First-principles data

Calculations on an isolated pair of neutral Cu and Re atoms (lowest electronic state found, relative to the separate atoms) with scalar-relativistic MP2 (remark: not checked against measurements) yield an interaction energy ΔE_int at 0.35 Å of 7673.0 eV and an interaction energy ΔE_int at 0.9 Å of 250.8 eV.